r²SCAN predicts that Ag2PbGeS4 (Ama2) has a ρ_calc of 5.68 g/cc, an energy above the lowest-energy combination of other phases of -1 meV/atom and an E_coh of 3.44 eV/atom.
Experimentally, Ca2Al2O5 (Ima2) has a density of 3.481 g/cm³ (X-ray density). r2SCAN+rVV10 gives brownmillerite-type C2A a ρ_calc of 3.53 g/cc, an energy above the lowest-energy combination of other phases of -4 meV/atom and an E_coh of 6.27 eV/atom.
In the lab, NbAs (I41md) shows a density of 7.93 g/cm³ (tetragonal). r²SCAN predicts that niobium monoarsenide (I4₁md) has a ρ_calc of 7.92 g/cc, an energy above the lowest-energy combination of other phases of -107 meV/atom, an E_coh of 5.44 eV/atom and a DOS(E_F) of 0.06 per eV per atom.
r²SCAN gives Bi5Ir2O12 (C2/m) a ρ_calc of 9.79 g/cc, an E_coh of 4.27 eV/atom and a DOS(E_F) of 0.24 per eV per atom.
r²SCAN predicts that NiTaO₄ (I4₁md) has a ρ_calc of 7.93 g/cc, an energy above the lowest-energy combination of other phases of 55 meV/atom and an E_coh of 6.19 eV/atom.
r²SCAN predicts that HfZr₃ (P6/mmm) has a ρ_calc of 8.25 g/cc, an energy above the lowest-energy combination of other phases of 1 meV/atom and a DOS(E_F) of 0.71 per eV per atom.
r²SCAN gives yttrium orthoborate (R3̄c) a ρ_calc of 4.13 g/cc and an E_coh of 7.11 eV/atom.
Experiment gives Na2Ta4O11 (R-3c) a density of 7.706 g/cm³ (natrotantite, calculated from X-ray cell). r²SCAN gives natrotantite (Na₂Ta₄O₁₁) a ρ_calc of 7.69 g/cc and an E_coh of 6.83 eV/atom.
r2SCAN+U gives Ni₃(PO₄)(P₂O₇) (P2₁/c) a ρ_calc of 3.78 g/cc and an energy above the lowest-energy combination of other phases of 69 meV/atom.
r²SCAN gives Ca₂PtSi₂ (Immm) a ρ_calc of 5.45 g/cc, an energy above the lowest-energy combination of other phases of 45 meV/atom, an E_coh of 4.68 eV/atom and a DOS(E_F) of 0.42 per eV per atom.
When Ta2O5 (phase not stated) is measured, the cohesive energy is 7.16 eV per atom (atomization enthalpy at 298 K, from measured heats, thermochemical cycle). When Ta2O5 (β (orthorhombic)) is measured, the density is 8.18 g/cm³ (296 K). r²SCAN gives B-tantalum(V) oxide a ρ_calc of 8.75 g/cc, an energy above the lowest-energy combination of other phases of -112 meV/atom and an E_coh of 7.39 eV/atom.
r²SCAN predicts that scandium oxysulphide (P6₃/mmc) has a ρ_calc of 3.78 g/cc, an energy above the lowest-energy combination of other phases of -34 meV/atom and an E_coh of 6.68 eV/atom.